Calculated properties

* W3Cr (space group Fm-3m), (110) surface, 4.4 Å film: LDA (remark: doubtful: it includes the strain energy of another functional's geometry) surface energy 3.4 J/m^2
* ScAsS (space group P4/nmm), (100) surface, 10.9 Å thick film: PBEsol surface energy 0.8 J/m^2
* YWO4 (space group Cmmm), (010) surface, 3.4 Å thick film: MACE-MPA-0 (machine-learned potential) surface energy 0.9 J/m^2
* NaCl-type cerium monoxide, (001) surface, 7.4 Å thick film: HSE03 (remark: doubtful: it includes the strain energy of another functional's geometry) surface energy 1.1 J/m^2
* Ba2NiN2 (space group I4/mmm), (001) surface, 18.9 Å thick film: SevenNet-0 (machine-learned potential) surface energy 0.4 J/m^2
* Mg3In2Ga (space group Cmmm), (010) surface, 20.4 Å thick film: PBEsol surface energy 0.7 J/m^2
* CdHgZnS3 (space group P21), (100) surface, 12.0 Å thick film: BEEF-vdW (remark: doubtful: it includes the strain energy of another functional's geometry) surface energy 0.3 J/m^2
* MoPd2Ge3 (space group Pmc21), (110) surface, 10.0 Å thick film: HSE12s (remark: doubtful: it includes the strain energy of another functional's geometry) surface energy 1.6 J/m^2
* Hf3ZrCo2 (space group Pmc21), (110) surface, 7.6 Å thick film: HSE06 (remark: doubtful: it includes the strain energy of another functional's geometry) surface energy 2.3 J/m^2
* Sc3GeTe2 (space group Fddd), (001) surface, 12.0 Å film: PET-OMAD-S (machine-learned potential) surface energy 1.4 J/m^2
* Rh4InSe8 (space group F-43m), (001) surface, 5.3 Å thick film: r2SCAN surface energy 0.5 J/m^2
* LaPtPdIn (space group R3m), (11-20) surface, 4.6 Å film: r²SCAN+SOC surface energy 1.1 J/m^2
* PdCu3Ga3 (space group P63/m), (0001) surface, 10.4 Å thick film: PET-OMAD-S (machine-learned potential) surface energy 1.0 J/m^2
* MgGa2GeO6 (space group C2/c), (110) surface, 12.9 Å thick film: GAM (remark: doubtful: it includes the strain energy of another functional's geometry) surface energy 0.8 J/m^2
* Fr5Br4I (space group Immm), (100) surface, 5.2 Å film: PBEsol surface energy 0.1 J/m^2
* SrMgLaIn (space group F-43m), (110) surface, 5.6 Å thick film: HSE06 (remark: doubtful: it includes the strain energy of another functional's geometry) surface energy 0.6 J/m^2
* Ca2CuO3 (dicalcium cuprate) (space group Immm), (100) surface, 8.1 Å thick film: PBEsol surface energy 1.6 J/m^2
* Pd8AuSn2 (space group Immm), (010) surface, 10.8 Å thick film: r²SCAN+rVV10 surface energy 1.8 J/m^2
* Pd5Cu4 (space group I4/mmm), (101) surface, 13.4 Å thick film: r2SCAN surface energy 1.7 J/m^2
* Pd4AgO8 (space group C2/m), (110) surface, 5.2 Å thick film: r2SCAN surface energy 1.1 J/m^2
* FePtPdNi (space group I-4m2), (100) surface, 7.6 Å film: BEEF-vdW (remark: doubtful: it includes the strain energy of another functional's geometry) surface energy 1.9 J/m^2
* Li2O (dilithium oxide) (space group P42/mnm), (101) surface, 12.4 Å thick film: rigid-ion Morse (force field) surface energy 0.7 J/m^2
* FePd2Zn (space group P4/mmm), (110) surface, 3.9 Å thick film: WC (remark: doubtful: it includes the strain energy of another functional's geometry) surface energy 2.0 J/m^2
* Mg2PdSn2 (space group I41/amd), (001) surface, 19.6 Å thick film: r²SCAN+D3(BJ)-ATM surface energy 0.9 J/m^2